* Si (silicon) in Fd-3m, uniaxial deformation normal to the (111) planes, Poisson effect suppressed: HSE06 on r2SCAN geometries (remark: on a coarse k-mesh that may miss the band edges) bandgap at the r2SCAN peak stress 0.13 eV
* Au 4-mer on clean Ge(100) reconstructed p(2×2) with buckled dimers, most stable configuration found, no reaction with the surface: r2SCAN+rVV10 (remark: this method missed its lab check; may include a change of the surface itself; an atom lies within the surface; rests on an intact structure that is metastable against reacting with the surface; the flat form isn't level) energy cost of splitting off one atom as an isolated adatom 0.36 eV
* one Ne atom on free-standing monolayer h-BN with a four-atom hole (one N and its three neighbours) whose 6 rim atoms are replaced by O: r2SCAN+rVV10 (remark: r2SCAN+rVV10 missed its lab check on the few such cases measured) energy at the translocation transition state relative to the isolated gas species and membrane 0.15 eV, ΔE_ads in the physisorption well (negative when bound) -0.085 eV, penetration barrier relative to the physisorption minimum 0.235 eV
* interstitial F in amorphous Ga-Zn-O with an Ga/Zn atomic ratio of 1/5, fluoride site in the -1 state, F bound to 2 Zn (1.98, 2.05 Å), E_F at the CB edge, ref. ½F₂: r2SCAN (remark: a learned potential made the glass; not checked against measurements; one site in one model) energy of formation for charge state -1 -3.50 eV
* wurtzite AlN with Lu on 33.3% of the cation sites, stress-free, one quasi-random Al32Lu16N48 cell, single domain: r2SCAN+rVV10 (remark: not checked against measurements) stiffness tensor element c11 284 GPa, stiffness tensor element c12 139 GPa, stiffness tensor element c13 128 GPa, stiffness tensor element c33 228 GPa, stiffness tensor element c44 89 GPa
* aqueous-phase reaction of HF₂⁻ and NH₄⁺ with the silicon cluster model Si(SiH₃)F₂-SiH₃ that breaks the Si–Si bond, reactants plus 3 explicit H2O, preformed etchant complex conc. 1 M, associative mechanism: ωB97M-V/SMD//B3LYP-D4 (remark: this method missed its lab check; rough, as its top isn't a saddle; B3LYP-D4 and ωB97M-V disagree, so the saddle may be misplaced) electronic part (gas phase) of the Gibbs activation barrier at 25 °C 41.3 kJ/mol, continuum solvation contribution to the Gibbs energy of activation at 25 °C -21.9 kJ/mol, zero-point correction to the Gibbs free energy barrier at 25 °C -3.4 kJ/mol, ΔH‡_thermal (25 °C, excl. ZPE) 4.3 kJ/mol, entropic component of the activation free energy (−TΔS, 25 °C) 42.6 kJ/mol
* the aqueous cleavage of the Si-O bond of SiF3-OSi(OH)F2 (a cluster model of SiO2) by HF with H3O⁺, 3 further explicit waters, etchant at 1 mol/L, its parts already together, associative path: B3LYP-D4/C-PCM (remark: this method missed its lab check) ΔG at 25 °C from the lower to the upper of the two points defining the ωB97M-V barrier 28.4 kJ/mol
* atomic I adsorbed on Al-terminated θ-CuAl2(001) precovered with 13.7 O per nm², cell cross-section 1.46 nm^2: r2SCAN+rVV10//rev-vdW-DF2 (remark: the same calculation in rev-vdW-DF2 missed its lab check on clean surfaces; the surface itself rearranges; the layer rearranges into a lower form than its reference; the layer has a lower arrangement that the search missed; may include a further rebuilding of the surface) binding energy to the surface (negative if bound) -3.35 eV, ΔΔE_ads vs. clean surface (positive = weaker binding) -0.37 eV
* gas-phase formation of TaH(CH₃)₂Cl₂ and BH₂CH₃ from Ta(CH₃)₃Cl₂ and BH₃ via ligand exchange: CCSD(T)//ωB97X-D3(BJ) (remark: not checked against measurements) Δ_rH(298 K) -12.7 kJ/mol
* polar orthorhombic (Pca21) ZrO2 with Si on 6.25% of the cation sites, with the dopants filling adjacent cation planes in turn, normal to the polar phase's b axis, stress-free, Zr30Si2O64 cell: r2SCAN+rVV10 average Bader charge of Si 3.29 e, average Bader charge of Zr 2.69 e, average Bader charge of O -1.36 e
* Al adatom on Al/Lu-terminated C15 Al2Lu(110), lowest-energy termination, no surface reconstruction: PBEsol (remark: the same calculation in r2SCAN missed its lab check on pure metals' adatoms; this ideal face wouldn't be stable in equilibrium) migration energy barrier in the [-110] direction 1.65 eV
* an O vacancy holding two H in amorphous In-Ga-Zn oxide (In:Ga:Zn = 2:1:1): HSE06 (relaxed in HSE06) (remark: a learned potential made the glass; not checked against measurements) σ(E_a,min) over sites for a single metal-to-metal H hop, q = 0 0.23 eV, SD across sites of the lowest single-hop E_a (2 M–H → M–H + OH, charge state 0) 0.47 eV
* Ni3Si in Pm-3m, B trapped at a vacancy of Si: r2SCAN (remark: not checked against measurements) log10 of the vacancy-to-host-atom ratio at which half of the boron is trapped at 100 °C -33.2, log10 of the vacancy-to-host-atom ratio at which half of the boron is trapped at 400 °C -19.6, log10 of the vacancy-to-host-atom ratio at which half of the boron is trapped at 800 °C -13.4
* low-density amorphous InGaZnO₄ (5.53 g/cm³), O atom (bonded to 1 In, 1 Ga and 2 Zn; 2.67 Å from the defect) at an O vacancy holding one H (charge +1; as H on metal; the missing O was bonded to 3 In and 1 Zn; nearest metals In at 1.8 Å, In at 2.5 Å, In at 2.8 Å, In at 2.9 Å and Zn at 3.0 Å): r2SCAN (remark: not checked against measurements; a learned potential made the glass; without the cell's charged background, about 0.2 eV higher per unit of positive charge; with the core hole its sign may differ) O 1s XPS binding energy shift (initial-state approximation) referenced to the mean of all O sites in the defect-free film 0.14 eV, ΔE_B(O 1s, initial state) with respect to the same site in the defect-free cell -0.44 eV
* CH₃CH(CH₃)OH(ad) → CH₃CH(CH₃)O(ad) + H(ad) on EtCp/Ru(0001) (EtCp precoverage 1.9 × 10¹⁴ cm⁻²), cell cross-section 1.59 nm^2: optB88-vdW//rev-vdW-DF2 (remark: the same calculation in rev-vdW-DF2 missed its lab check on clean surfaces' barriers; any barrier to entering the layer is left out) energy of the activated complex relative to the reactant in the gas phase -0.40 eV
* gaseous CuF(NH2), name: amidofluorocopper: ωB97X-D3(BJ) Cu–F separation 1.752 Å, Cu–N separation 1.760 Å, ∠F–Cu–N 180 deg
* SiC (silicon carbide) in P6₃mc, Cu occupying an interstitial site at the (4,4)-type quadruple Shockley SF parallel to (0001), 4H, Zhdanov symbol read toward the Si-face, q = +1, referenced to its lowest-energy site in bulk on the low-energy side of the polar stacking fault: HSE06 on r2SCAN geometries (VASP) (remark: not checked against measurements; uncertain by about 0.01 eV from the potential step across the fault) relative energy of the site coordinated by 4 C, 2.2 Å from the fault centre towards the anion-terminated face 0.108 eV, relative energy of the site coordinated by 4 C, 4.7 Å from the fault centre towards the anion-terminated face 0.051 eV
* the gas-phase dissociative ionization e⁻ + ReO2H → ReO2⁺ + H + 2 e⁻: r2SCAN-D4//ωB97X-D3(BJ) (remark: not checked against measurements; a ground state's spin is unsure) thermochemical threshold at 0 K 12.46 eV
* TiSi₂ (titanium disilicide) in Fddd, point defect Zn_Si, axes labelled so that c > b > a: LAK + defect scattering theory (remark: not checked against measurements) average residual resistivity per at.% over crystal directions, dilute limit 7.96 μΩ cm per at.%
* wurtzite Ga0.75Sc0.25N with In on 4.17% of the cation sites, stress-free, one quasi-random Ga34Sc12In2N48 cell: LDA (remark: the same calculation in r2SCAN+rVV10 missed its lab check) ε_∞,⊥ 6.11, high-frequency dielectric constant parallel to the c axis 6.29
* an interstitial H2 molecule in amorphous In-Ga-Zn oxide (In:Ga:Zn = 10:1:1), mean over sites beside voids, Fermi level at the conduction band minimum, against H2 gas: DD-PBE0 (remark: a learned potential made the glass; not checked against measurements) defect formation energy ΔE_f (charge state 0, H₂ not dissociated) 0.27 eV
* reaction CF₂ICF₂I(g) → CF₂ICFI(g) + F(g), parent molecule: tetrafluoro-1,2-diiodoethane: r2SCAN-D4//ωB97X-D3(BJ) (remark: not checked against measurements) energy required to break the bond at T = 0 K 4.65 eV
* rock-salt HfC in Fm-3m, r2SCAN structure: PBEsol ρ₀ × λ, isotropic constant electron mean free path 27.0 ×10⁻¹⁶ Ω m²
* gaseous SiH3(SiMe3)⁺, doublet, cation of: (trimethylsilyl)silane: ωB97X-D3(BJ) Hirshfeld partial charge on the central silicon atom 0.44 e, Hirshfeld charge q per single-atom H ligand on the central Si -0.02 e, Hirshfeld charge on the trimethylsilyl ligand 0.61 e, Hirshfeld spin population on the central Si atom 0.45, spin population (Hirshfeld) of each terminal hydrogen attached to the central silicon 0.03, Hirshfeld spin population on the trimethylsilyl ligand 0.46
* H-terminated AlN(0001) apart from the reaction site, reaction H2(g) + C2H5* → H* + C2H6(g) (exchange with a surface group; the molecule's H atom bonds to the surface group's C atom, and the rest of the molecule stays on the surface) at a surface Al atom, three-quarters of the surface atoms H-terminated, an adjacent Al among them, A = 1.00 nm² per cell: HSE06-D3(BJ)//r2SCAN+rVV10 (remark: not checked against measurements) precursor-state adsorption energy before reaction (negative = bound) -0.40 eV, energy change on going from the separated reactants to the separated products 0.17 eV, energy change from separated reactants to products still adsorbed on the surface -0.19 eV, energy required to desorb the gaseous product 0.36 eV
* amorphous In2O3, O atom (bonded to 3 In; 3.13 Å from the defect) at interstitial H (charge -1; as a hydroxyl; nearest metals In at 2.6 Å, In at 2.7 Å, In at 2.8 Å, In at 2.9 Å and In at 3.0 Å): HSE06 on r2SCAN geometries (remark: such values missed their lab check; a learned potential made the glass; metals trap two of the electrons, and in HSE06 such forms are almost never as stable as charge +1; includes a lasting rearrangement of the glass) ¹⁷O quadrupole coupling constant (C_Q) 4.23 MHz
* SiFN(CH₃)₂(a) → SiN(CH₃)₂(a) + F(a) on the Si-terminated (111) face of CoSi₂: r2SCAN+rVV10//rev-vdW-DF2 (remark: the same calculation in rev-vdW-DF2 missed its lab check) reaction barrier measured from the adsorbed reactant 0.93 eV
* individual H atom on the (111) surface of Pt: RPBE (remark: the same calculation in r2SCAN+rVV10 missed its lab check on barriers) E_d (hopping, easiest direction) 0.070 eV
* Y₃Ni₇B₂ in P6₃/mmc, at the r2SCAN equilibrium geometry: HSE06 + Boltzmann transport with a constant mean free path (remark: the same calculation in r2SCAN missed its lab check) ordinary Hall effect (OHE) coefficient in a weak a-axis magnetic field at 295 K (negative for electrons) -4.48 ×10⁻¹⁰ m³/C, low-field ordinary Hall coefficient R_H at 295 K for B ∥ c -7.91 ×10⁻¹⁰ m³/C, direction-averaged ordinary low-field Hall coefficient R_H at 295 K (negative for electrons) -5.62 ×10⁻¹⁰ m³/C
* bond-breaking step RhCl(CO)₂* → Rh(CO)₂* + Cl* on hydrogen-precovered rhodium (111), 6.0 H nm⁻², cell cross-section 1.01 nm^2: harmonic transition-state theory on optB88-vdW//rev-vdW-DF2 (remark: the same calculation in rev-vdW-DF2 missed its lab check on clean surfaces' barriers; may be too fast, as any rise to the separated fragments isn't counted) log10 of the forward rate constant in s⁻¹ at 200 °C 11.4, log10 of the forward rate constant in s⁻¹ at 300 °C 11.5, log10 of the forward rate constant in s⁻¹ at 400 °C 11.6, log10 γ (reaction probability per gas-phase collision with the surface, no blocking by the layer, 300 °C) 0.0
* product complex of the gas-phase ligand exchange NiCp2 + AlCl3 → NiCpCl + AlCpCl2, 2S+1 = 3: PBE0-D3(BJ)//ωB97X-D3(BJ) (remark: not checked against measurements) 298 K enthalpy referenced to the isolated reactants -68.5 kJ/mol
* gas-phase dissociative electron attachment e⁻ + SnMe2(OH) → SnMe(OH) + CH3⁻: B2GP-PLYP-D3(BJ)//ωB97X-D3(BJ) (remark: not checked against measurements) thermochemical threshold at 0 K 1.21 eV